First-principles data

crystal & symmetry & case & theory & atomic volume [Å³ per atom] \\
\hline
Ge3Si & P3m1 & ε_[11-20] = +1.2%, uniaxial & GFN1-xTB (tight binding) & 24 \\